DFT results

Sc₆Mg₂C [Fm3̄m], in the unit cell of Mg₂Sc₆O by DFT-r2SCAN → mean distance to the nearest neighbour 2.450 Å, mean distance from the C site to its 6 nearest neighbours 2.232 Å
Hg₃BeTe₄ [I4̄2m] by MS-PBEl → volume 31.5 Å³/atom
YC₂ [P6/mmm] by WC → density of states within about 0.2 eV of the Fermi level 0.399 states/eV per atom, mean Fermi velocity 6.455 10⁵ m/s
AlV₂C MAX phase [P6₃/mmc], -2% [112̄0] uniaxial strain by PBEsol+DMFT → largest lasting moment of a d shell in the paramagnet 0.161 μB, largest instantaneous moment of a d shell 1.786 μB, mass enhancement of the quasiparticles 1.218